DFT results

| formula | space group | system | functional | lowest phonon frequency at 15% tensile strain (small-supercell wavevectors, translational modes excluded, negative if imaginary) [THz] |
|---|---|---|---|---|
| Si | Fd-3m | under [111] uniaxial tensile stress | r²SCAN | 4.18 |